Calculated properties

* LiBaSb (space group #194): the Wannier-Mott model (on r²SCAN's masses and permittivity) effective Bohr radius of the Mott-Wannier exciton 31.3 Å, excitonic binding energy E_B from the Mott–Wannier model 0.027 eV